At the SCAN level, a neutral Va_Se center in 2H-tungsten(IV) selenide ((0001)-oriented, in-plane biaxial strain of +0.8%, supercell size 24 atoms) shows a theoretical largest spacing between adjacent energy levels near the Fermi level of 0.606 eV and a theoretical gap between the highest occupied and lowest unoccupied levels of 0.606 eV. Experiment gives undoped WSe2 (2H, P63/mmc) a band gap of 1.2 eV (bulk, indirect).

According to DFT-PBEsol, orthorhombic Fe2Co2PtNi in Amm2 has an a-axis lattice constant of 3.511 Å, a lattice constant b of 3.643 Å, a lattice parameter c of 10.84 Å, a crystallographic density D_x of 11.57 g/cm3, a mean nearest-neighbour (NN) spacing of 2.496 Å and a smallest interatomic separation of 2.474 Å.

According to r2SCAN+rVV10, the (001) surface of RuCoNi in P21/m (12.3 Å film) (remark: doubtful) has an electron work function of 5.5 eV.

According to DFT (LDA), an atomically thin sheet of monoclinic HfSnS4 in C2/m (number of layers: 1) (remark: doubtful: it includes the strain energy of another functional's geometry) has an E_f of -1.0 eV per atom.

According to PET-OMat-S (machine-learned potential), the (001) surface of MnP-type CrP in Pnma (8.8 Å film) has a surface energy per unit area of 2.1 J/m^2.

According to DFT-PBEsol, trigonal Al2NP in P3m1 (remark: doubtful: it includes the strain energy of another functional's geometry) has an E_f of -0.7 eV per atom.

According to DFT-PBEsol, rhombohedral ScBiAl2O6 in R3 (remark: doubtful: it includes the strain energy of another functional's geometry) has an E_f of -2.7 eV per atom.

According to DFT-r2SCAN, cubic nickel cobalt sulphide in Fd-3m has a crystallographic density D_x of 5.042 g/cm3, a mean nearest-neighbour (NN) spacing of 2.182 Å, an a-axis lattice constant of 9.295 Å and an average distance from Ni to its 4 nearest neighbors of 2.157 Å. Measurements on it find a = 9.392 Å (spinel).